Calculated properties

SrCaZnS3 (space group C2/c, no. 15)
functional: rev-vdW-DF2
average electron effective mass: 0.27 m₀

Cd2Zn2S3Se (space group Pmm2, no. 25)
functional: DFT (r2SCAN)
average electron effective mass: 0.16 m₀

K2Ca2I5Br (space group P1, no. 1)
functional: DFT (r2SCAN)
average electron effective mass: 0.34 m₀

SiZr2TiO8 (space group Cmm2, no. 35)
functional: SCAN
remark: doubtful
average electron effective mass: 1.87 m₀

Hg2SnSiP4 (space group I-4, no. 82)
functional: DFT (PBEsol)
average electron effective mass: 0.04 m₀

ZnAlPSe (space group R3m, no. 160)
functional: hybrid DFT (HSE06)
average electron effective mass: 0.35 m₀

Na4GaICl4 (space group C2/m, no. 12)
functional: DFT (r2SCAN)
remark: doubtful
average electron effective mass: 0.73 m₀

BeHgZnTe3 (space group Imm2, no. 44)
functional: GLLB-SC
average electron effective mass: 0.10 m₀

MgLu2GeO6 (space group R3, no. 146)
functional: TASK
average electron effective mass: 0.57 m₀

In2GaAl3P6 (space group C222, no. 21)
functional: BEEF-vdW
average electron effective mass: 0.38 m₀

AuIrO2 (space group P63/mmc)
functional: LAK
average electron effective mass: 0.61 m₀

Li2HgSiS2Se2 (space group C2, no. 5)
functional: DFT (PBEsol)
average electron effective mass: 0.20 m₀

SnPb2ZnSeTe3 (space group Pm, no. 6)
functional: DFT (r2SCAN)
average electron effective mass: 0.23 m₀

InGa5BN7 (space group R3m, no. 160)
functional: HSE12s
average electron effective mass: 0.24 m₀

K2AuCuSe2 (space group C2/m, no. 12)
functional: DFT (r2SCAN)
average electron effective mass: 0.42 m₀

BaInO6I (space group P312, no. 149)
functional: r²SCAN+D3(BJ)-ATM
average electron effective mass: 0.52 m₀

In2Al2PSb3 (space group Pmm2, no. 25)
functional: r²SCAN+D4
remark: doubtful
average electron effective mass: 0.15 m₀

ZnPb3Sn2Te6 (space group C2/m, no. 12)
functional: hybrid DFT (HSE06)
remark: doubtful
average electron effective mass: 0.19 m₀

Pb3Ga2O6 (space group I4/mmm, no. 139)
functional: DFT-LDA
average electron effective mass: 0.37 m₀

B3N2As (space group R32)
functional: rev-vdW-DF2
average electron effective mass: 0.89 m₀

CaGeAs2O8 (space group C2/m, no. 12)
functional: mTASK
average electron effective mass: 0.55 m₀

CsRb3TlBr5 (space group P1, no. 1)
functional: HSE12s
remark: doubtful
average electron effective mass: 0.66 m₀

Ba2Sr2AsSbCl2 (space group P2/m)
functional: DFT (PBEsol)
average electron effective mass: 0.40 m₀

Mg4STe3 (space group Amm2, no. 38)
functional: MS-PBEl
average electron effective mass: 0.27 m₀

Ag2TiSe3 (space group Imm2, no. 44)
functional: DFT (PBEsol)
remark: doubtful
average electron effective mass: 1.22 m₀

Hg2Zn3S3Se2 (space group R3m, no. 160)
functional: DFT (r2SCAN)
average electron effective mass: 0.07 m₀

sodium tin bromide (space group Cmc21, no. 36)
functional: DFT-LDA
average electron effective mass: 0.55 m₀

CsScS2O8 (space group P-3m1)
functional: DFT (r2SCAN)
remark: doubtful
average electron effective mass: 1.34 m₀

BaSr3AsBiO (space group I4mm, no. 107)
functional: DFT (PBEsol)
average electron effective mass: 0.19 m₀

CsNaPdH2 (space group R3m, no. 160)
functional: DFT (PBEsol)
average electron effective mass: 0.79 m₀

K2H2S (space group C2/c, no. 15)
functional: DFT (r2SCAN)
average electron effective mass: 0.76 m₀

Ba2ScAsO6 (space group Fm-3m, no. 225)
functional: SOGGA
average electron effective mass: 0.57 m₀